Computed values

crystal	space group	system	functional	remark	result
tetragonal Cu₂SrSi₂	#139	-	HSE06	not checked against measurements	ballistic conductance per area (across the (001) plane) 0.667 ×10¹⁵ S/m²; ballistic conductance per area (across the (100) plane) 0.568 ×10¹⁵ S/m²; ballistic conductance per area (across the (110) plane) 0.553 ×10¹⁵ S/m²; ballistic conductance per area (across the (101) plane) 0.587 ×10¹⁵ S/m²; ballistic conductance per area (across the (111) plane) 0.564 ×10¹⁵ S/m²; ballistic conductance per area (mean over all planes) 0.601 ×10¹⁵ S/m²
orthorhombic Bi₃Ni	#62	r2SCAN-relaxed structure, b < a < c	HSE06	without dispersion, so weakly bound layers or chains may lie too far apart	ballistic conductance per area (across the (001) plane) 0.263 ×10¹⁵ S/m²; ballistic conductance per area (across the (100) plane) 0.230 ×10¹⁵ S/m²; ballistic conductance per area (across the (010) plane) 0.456 ×10¹⁵ S/m²; ballistic conductance per area (across the (110) plane) 0.430 ×10¹⁵ S/m²; ballistic conductance per area (across the (101) plane) 0.245 ×10¹⁵ S/m²; ballistic conductance per area (across the (011) plane) 0.438 ×10¹⁵ S/m²
C54-TiSi₂	-	a < b < c	r2SCAN+SOC	not checked against measurements	ballistic conductance per area (across the (001) plane) 0.532 ×10¹⁵ S/m²; ballistic conductance per area (across the (100) plane) 0.672 ×10¹⁵ S/m²; ballistic conductance per area (across the (010) plane) 0.592 ×10¹⁵ S/m²; ballistic conductance per area (across the (110) plane) 0.656 ×10¹⁵ S/m²; ballistic conductance per area (across the (101) plane) 0.644 ×10¹⁵ S/m²; ballistic conductance per area (across the (011) plane) 0.610 ×10¹⁵ S/m²
orthorhombic NiLa	#63	DFT-r2SCAN optimised structure, a0 < c0 < b0	r2SCAN+SOC	-	ballistic conductance per area (across the (111) plane) 0.694 ×10¹⁵ S/m²
AlWB MAB phase	-	-	HSE06	not checked against measurements	ballistic conductance per area (across the (001) plane) 0.300 ×10¹⁵ S/m²; ballistic conductance per area (across the (100) plane) 0.427 ×10¹⁵ S/m²; ballistic conductance per area (across the (010) plane) 0.172 ×10¹⁵ S/m²; ballistic conductance per area (across the (110) plane) 0.418 ×10¹⁵ S/m²; ballistic conductance per area (across the (101) plane) 0.362 ×10¹⁵ S/m²; ballistic conductance per area (across the (011) plane) 0.295 ×10¹⁵ S/m²
orthorhombic In₂PdLa	#63	DFT-r2SCAN optimised structure, a0 < c0 < b0	PBEsol	-	ballistic conductance per area (across the (111) plane) 0.435 ×10¹⁵ S/m²
Heusler InPd₂Sc	#225	after r2SCAN structural relaxation	PBEsol	the lattice has imaginary phonons at 295 K in one or more functionals	ballistic conductance per area (across the (001) plane) 0.691 ×10¹⁵ S/m²; ballistic conductance per area (across the (110) plane) 0.753 ×10¹⁵ S/m²; ballistic conductance per area (across the (111) plane) 0.803 ×10¹⁵ S/m²
Li2AgSn	F-43m	-	RPBE	not checked against measurements	ballistic conductance per area (across the (001) plane) 0.593 ×10¹⁵ S/m²; ballistic conductance per area (across the (110) plane) 0.587 ×10¹⁵ S/m²; ballistic conductance per area (across the (111) plane) 0.599 ×10¹⁵ S/m²; ballistic conductance per area (mean over all planes) 0.593 ×10¹⁵ S/m²
cubic TaH₂	#225	after r2SCAN structural relaxation	LAK	-	ballistic conductance per area (across the (001) plane) 1.07 ×10¹⁵ S/m²; ballistic conductance per area (across the (110) plane) 1.03 ×10¹⁵ S/m²; ballistic conductance per area (across the (111) plane) 1.04 ×10¹⁵ S/m²
BaZn2Si2	I4/mmm	r2SCAN structure	HSE06	-	ballistic conductance per area (across the (001) plane) 0.198 ×10¹⁵ S/m²; ballistic conductance per area (across the (100) plane) 0.264 ×10¹⁵ S/m²; ballistic conductance per area (across the (110) plane) 0.250 ×10¹⁵ S/m²; ballistic conductance per area (across the (101) plane) 0.258 ×10¹⁵ S/m²; ballistic conductance per area (across the (111) plane) 0.249 ×10¹⁵ S/m²
BaPb	Cmcm	r2SCAN structure, axes c < a < b	PBEsol	-	ballistic conductance per area (across the (001) plane) 0.191 ×10¹⁵ S/m²; ballistic conductance per area (across the (100) plane) 0.150 ×10¹⁵ S/m²; ballistic conductance per area (across the (010) plane) 0.0781 ×10¹⁵ S/m²; ballistic conductance per area (across the (110) plane) 0.146 ×10¹⁵ S/m²; ballistic conductance per area (across the (101) plane) 0.183 ×10¹⁵ S/m²; ballistic conductance per area (across the (011) plane) 0.182 ×10¹⁵ S/m²
L12 Pt3In	Pm-3m	r2SCAN structure	r2SCAN+SOC	-	ballistic conductance per area (across the (001) plane) 0.615 ×10¹⁵ S/m²; ballistic conductance per area (across the (110) plane) 0.614 ×10¹⁵ S/m²; ballistic conductance per area (across the (111) plane) 0.626 ×10¹⁵ S/m²
BaOs2P2	I4/mmm	r2SCAN structure	LAK	-	ballistic conductance per area (across the (001) plane) 0.158 ×10¹⁵ S/m²; ballistic conductance per area (across the (100) plane) 0.372 ×10¹⁵ S/m²; ballistic conductance per area (across the (110) plane) 0.359 ×10¹⁵ S/m²; ballistic conductance per area (across the (101) plane) 0.358 ×10¹⁵ S/m²; ballistic conductance per area (across the (111) plane) 0.352 ×10¹⁵ S/m²
tetragonal Hf₂Ge	#140	after r2SCAN structural relaxation	HSE06	-	ballistic conductance per area (across the (001) plane) 0.527 ×10¹⁵ S/m²; ballistic conductance per area (across the (100) plane) 0.262 ×10¹⁵ S/m²; ballistic conductance per area (across the (110) plane) 0.261 ×10¹⁵ S/m²; ballistic conductance per area (across the (101) plane) 0.461 ×10¹⁵ S/m²; ballistic conductance per area (across the (111) plane) 0.422 ×10¹⁵ S/m²
ZrGeSb	P4/nmm	r2SCAN structure	r²SCAN	-	ballistic conductance per area (across the (001) plane) 0.209 ×10¹⁵ S/m²; ballistic conductance per area (across the (100) plane) 0.517 ×10¹⁵ S/m²; ballistic conductance per area (across the (110) plane) 0.439 ×10¹⁵ S/m²; ballistic conductance per area (across the (101) plane) 0.477 ×10¹⁵ S/m²; ballistic conductance per area (across the (111) plane) 0.430 ×10¹⁵ S/m²
rhombohedral Pd₃Ca₂Ge	#166	after r2SCAN structural relaxation	r²SCAN	-	ballistic conductance per area (across the (0001) plane) 0.455 ×10¹⁵ S/m²; ballistic conductance per area (across the (10-10) plane) 0.302 ×10¹⁵ S/m²; ballistic conductance per area (across the (11-20) plane) 0.305 ×10¹⁵ S/m²; ballistic conductance per area (across the (10-11) plane) 0.321 ×10¹⁵ S/m²
1T-PtTe₂	-	after r2SCAN structural relaxation	r²SCAN	without dispersion, so weakly bound layers or chains may lie too far apart	ballistic conductance per area (across the (0001) plane) 0.331 ×10¹⁵ S/m²; ballistic conductance per area (across the (10-10) plane) 0.306 ×10¹⁵ S/m²; ballistic conductance per area (across the (11-20) plane) 0.310 ×10¹⁵ S/m²; ballistic conductance per area (across the (10-11) plane) 0.311 ×10¹⁵ S/m²
YAu2	I4/mmm	-	PBEsol	not checked against measurements	ballistic conductance per area (across the (001) plane) 0.491 ×10¹⁵ S/m²; ballistic conductance per area (across the (100) plane) 0.459 ×10¹⁵ S/m²; ballistic conductance per area (across the (110) plane) 0.472 ×10¹⁵ S/m²; ballistic conductance per area (across the (101) plane) 0.473 ×10¹⁵ S/m²; ballistic conductance per area (across the (111) plane) 0.477 ×10¹⁵ S/m²; ballistic conductance per area (mean over all planes) 0.484 ×10¹⁵ S/m²
Ca2AgSi3	Fmmm	r2SCAN structure, axes a < b < c	r2SCAN+SOC	-	ballistic conductance per area (across the (001) plane) 0.104 ×10¹⁵ S/m²; ballistic conductance per area (across the (100) plane) 0.146 ×10¹⁵ S/m²; ballistic conductance per area (across the (010) plane) 0.0868 ×10¹⁵ S/m²; ballistic conductance per area (across the (110) plane) 0.117 ×10¹⁵ S/m²; ballistic conductance per area (across the (101) plane) 0.133 ×10¹⁵ S/m²; ballistic conductance per area (across the (011) plane) 0.0945 ×10¹⁵ S/m²
MoSi2-type PdZr₂	#139	after r2SCAN structural relaxation	HSE06	-	ballistic conductance per area (across the (001) plane) 0.533 ×10¹⁵ S/m²; ballistic conductance per area (across the (100) plane) 0.621 ×10¹⁵ S/m²; ballistic conductance per area (across the (110) plane) 0.605 ×10¹⁵ S/m²; ballistic conductance per area (across the (101) plane) 0.613 ×10¹⁵ S/m²; ballistic conductance per area (across the (111) plane) 0.603 ×10¹⁵ S/m²
trigonal RhGe₄	#152	after r2SCAN structural relaxation	r²SCAN	-	ballistic conductance per area (across the (0001) plane) 0.302 ×10¹⁵ S/m²; ballistic conductance per area (across the (10-10) plane) 0.183 ×10¹⁵ S/m²; ballistic conductance per area (across the (11-20) plane) 0.181 ×10¹⁵ S/m²; ballistic conductance per area (across the (10-11) plane) 0.232 ×10¹⁵ S/m²
tetragonal AlHf₂	#140	after r2SCAN structural relaxation	PBEsol	-	ballistic conductance per area (across the (001) plane) 0.704 ×10¹⁵ S/m²; ballistic conductance per area (across the (100) plane) 0.473 ×10¹⁵ S/m²; ballistic conductance per area (across the (110) plane) 0.480 ×10¹⁵ S/m²; ballistic conductance per area (across the (101) plane) 0.662 ×10¹⁵ S/m²; ballistic conductance per area (across the (111) plane) 0.623 ×10¹⁵ S/m²
orthorhombic Sr₂LiGe₃	#58	r2SCAN cell and atomic positions, with b > a > c	PBEsol	-	ballistic conductance per area (across the (111) plane) 0.240 ×10¹⁵ S/m²
orthorhombic AlPd₂	#62	r2SCAN-relaxed structure, b < a < c	r²SCAN	-	ballistic conductance per area (across the (001) plane) 0.641 ×10¹⁵ S/m²; ballistic conductance per area (across the (100) plane) 0.465 ×10¹⁵ S/m²; ballistic conductance per area (across the (010) plane) 0.609 ×10¹⁵ S/m²; ballistic conductance per area (across the (110) plane) 0.566 ×10¹⁵ S/m²; ballistic conductance per area (across the (101) plane) 0.517 ×10¹⁵ S/m²; ballistic conductance per area (across the (011) plane) 0.651 ×10¹⁵ S/m²
orthorhombic Ni₅Sc₉Ge₈	#71	crystal structure from r²SCAN, cell edges a, b, c in order of increasing length	LAK	-	ballistic conductance per area (across the (001) plane) 0.147 ×10¹⁵ S/m²; ballistic conductance per area (across the (100) plane) 0.419 ×10¹⁵ S/m²; ballistic conductance per area (across the (010) plane) 0.219 ×10¹⁵ S/m²; ballistic conductance per area (across the (110) plane) 0.395 ×10¹⁵ S/m²; ballistic conductance per area (across the (101) plane) 0.413 ×10¹⁵ S/m²; ballistic conductance per area (across the (011) plane) 0.217 ×10¹⁵ S/m²
orthorhombic In₂AuNa	#63	DFT-r2SCAN optimised structure, a0 < c0 < b0	r2SCAN+SOC	-	ballistic conductance per area (across the (111) plane) 0.410 ×10¹⁵ S/m²
orthorhombic RuTiSi	#62	r2SCAN-relaxed structure, b < a < c	r²SCAN	-	ballistic conductance per area (across the (001) plane) 0.126 ×10¹⁵ S/m²; ballistic conductance per area (across the (100) plane) 0.102 ×10¹⁵ S/m²; ballistic conductance per area (across the (010) plane) 0.130 ×10¹⁵ S/m²; ballistic conductance per area (across the (110) plane) 0.122 ×10¹⁵ S/m²; ballistic conductance per area (across the (101) plane) 0.115 ×10¹⁵ S/m²; ballistic conductance per area (across the (011) plane) 0.135 ×10¹⁵ S/m²
ReCoB	Pnma	r2SCAN structure, axes b < a < c	r2SCAN+SOC	-	ballistic conductance per area (across the (001) plane) 0.413 ×10¹⁵ S/m²; ballistic conductance per area (across the (100) plane) 0.325 ×10¹⁵ S/m²; ballistic conductance per area (across the (010) plane) 0.655 ×10¹⁵ S/m²; ballistic conductance per area (across the (110) plane) 0.592 ×10¹⁵ S/m²; ballistic conductance per area (across the (101) plane) 0.364 ×10¹⁵ S/m²; ballistic conductance per area (across the (011) plane) 0.609 ×10¹⁵ S/m²
orthorhombic Pt₃Ta	#59	DFT-r2SCAN optimised structure, a0 < c0 < b0	LAK	-	ballistic conductance per area (across the (111) plane) 0.464 ×10¹⁵ S/m²
orthorhombic Al₂Ca₃Si₂	#71	crystal structure from r²SCAN, cell edges a, b, c in order of increasing length	LAK	-	ballistic conductance per area (across the (001) plane) 0.0591 ×10¹⁵ S/m²; ballistic conductance per area (across the (100) plane) 0.263 ×10¹⁵ S/m²; ballistic conductance per area (across the (010) plane) 0.220 ×10¹⁵ S/m²; ballistic conductance per area (across the (110) plane) 0.254 ×10¹⁵ S/m²; ballistic conductance per area (across the (101) plane) 0.257 ×10¹⁵ S/m²; ballistic conductance per area (across the (011) plane) 0.216 ×10¹⁵ S/m²
tetragonal Al₃Ru₄B₂	#123	after r2SCAN structural relaxation	r2SCAN+SOC	-	ballistic conductance per area (across the (001) plane) 0.446 ×10¹⁵ S/m²; ballistic conductance per area (across the (100) plane) 0.252 ×10¹⁵ S/m²; ballistic conductance per area (across the (110) plane) 0.260 ×10¹⁵ S/m²; ballistic conductance per area (across the (101) plane) 0.429 ×10¹⁵ S/m²; ballistic conductance per area (across the (111) plane) 0.414 ×10¹⁵ S/m²
shandite-type Pb₂Rh₃Se₂	-	after r2SCAN structural relaxation	r2SCAN+SOC	-	ballistic conductance per area (across the (0001) plane) 0.254 ×10¹⁵ S/m²; ballistic conductance per area (across the (10-10) plane) 0.305 ×10¹⁵ S/m²; ballistic conductance per area (across the (11-20) plane) 0.305 ×10¹⁵ S/m²; ballistic conductance per area (across the (10-11) plane) 0.306 ×10¹⁵ S/m²